* TiO₂ (anatase, 8 f.u.) with La on 1 of the Ti sites and F on 1 of the O sites, most stable arrangement identified, unstressed, Cm (No. 8), ideal anatase frame with a ≤ b, mechanically clamped monodomain at 0 K: r2SCAN+rVV10 with PBEsol's Born charges and ε∞ (remark: this method missed its lab check; a very soft mode makes the permittivity uncertain along one axis; functionals give different space groups; the cell is polar, so this may be a frozen ferroelectric's response) average static dielectric constant 79.4, a-axis static dielectric constant 34.5, static εr along b 177, static dielectric tensor component εcc 27.1
* monoclinic (P21/c) Hf0.5Zr0.5O2 with Mg on 3.12% of the cation sites and compensating vacancies on 1.56% of the O sites, clamped to the polar phase's (111) plane at +3% biaxial strain, in its own lowest orientation, one quasi-random Zr16Hf15MgO63 cell: r2SCAN (remark: not checked against measurements) average clamped static dielectric constant 20.1, out-of-plane static dielectric constant (constant strain, long axis ~55° and twofold axis ~55° from the film normal, normal inside the obtuse angle) 20.5, average high-frequency dielectric constant ε∞ 4.75, ε_min^S (static, smallest principal value) 16.4, intermediate principal static κ at fixed strain 21.1, largest principal static εr at constant strain 22.8
* rutile TiO₂ with 1 Ti replaced by Y and 1 by Ta in a supercell of 16 formula units, most stable arrangement identified, unstressed, Cm (No. 8), ideal rutile frame with a ≤ b, mechanically clamped monodomain at 0 K: PBEsol (remark: the same calculation in r2SCAN+rVV10 missed its lab check; the rutile cell can't hold a distortion that may lower it; functionals disagree on how polar it is; undoped rutile TiO2 comes out much too soft) average static dielectric constant 257, a-axis static dielectric constant 283, static εr along b 283, static dielectric tensor component εcc 203
* Sr-doped m-Hf₀.₇₅Zr₀.₂₅O₂ (P21/c), 3.12 cat% Sr, with 1.56% compensating O vacancies, fully relaxed, single Hf₂₃Zr₈SrO₆₃ SQS: HSE06 average clamped static dielectric constant 17.7, ε_min^S (static, smallest principal value) 15.2, intermediate principal static κ at fixed strain 18.4, largest principal static εr at constant strain 19.7
* monoclinic P21/c HfO₂ co-doped with In (12.5%) and Ta (12.5%) on the cation sublattice, fully relaxed, single Hf₂₄In₄Ta₄O₆₄ SQS: r2SCAN+rVV10 average clamped static dielectric constant 18.2, ε_min^S (static, smallest principal value) 14.8, intermediate principal static κ at fixed strain 19.3, largest principal static εr at constant strain 20.6
* rock-salt MgO with 2 Be for Mg in 16 formula units, one quasi-random cell, (111) film clamped to the lattice of TiN, space group P1, pseudocubic axes a ≤ b ≤ c, single domain at 0 K and fixed strain: r2SCAN+rVV10 with PBEsol's Born charges and ε∞ (remark: this method missed its lab check; r2SCAN+rVV10 misses the rise in permittivity seen in real (Be,Mg)O films) average static dielectric constant 10.1, static relative permittivity along the film normal 9.89, a-axis static dielectric constant 9.75, static εr along b 9.81, static dielectric tensor component εcc 10.7
* tetragonal (P42/nmc) Hf0.5Zr0.5O2 with Y on 6.25% of the cation sites and compensating vacancies on 1.56% of the O sites, clamped to the polar phase's (111) plane at -1% biaxial strain, in its own lowest orientation, one quasi-random Hf15Zr15Y2O63 cell: r2SCAN (remark: the same calculation in r2SCAN+rVV10 missed its lab check; the tetragonal cell is distorted, and is tetragonal only on average) average clamped static dielectric constant 33.7, zero-frequency out-of-plane permittivity, strain-clamped, with the fourfold axis roughly 55° from the film normal 32.0, ε_min^S (static, smallest principal value) 20.8, intermediate principal static κ at fixed strain 35.9, largest principal static εr at constant strain 44.5
* perovskite SrSnO3, (110) film at +2% biaxial strain, space group Pnma, pseudocubic axes a ≤ b, single domain at 0 K and fixed strain: r2SCAN+rVV10 with PBEsol's Born charges and ε∞ (remark: not checked against measurements) average static dielectric constant 17.1, static relative permittivity along the film normal 15.5, a-axis static dielectric constant 16.3, static εr along b 16.3, static dielectric tensor component εcc 18.6